Calculated properties

In-Zn-O in the amorphous phase (In:Zn at. ratio 5:1), Zn atom (bonded to 4 O; 3.35 Å from the defect) at an O vacancy (charge 0; the missing O was bonded to 3 In and 1 Zn; nearest metals In at 2.0 Å, In at 2.2 Å, In at 2.5 Å, Zn at 3.3 Å and In at 3.5 Å) by HSE06 on r²SCAN geometries (remark: such values missed their lab check; a learned potential made the glass; it may ionize in a larger cell) -> ⁶⁷Zn quadrupolar coupling constant C_Q 36.4 MHz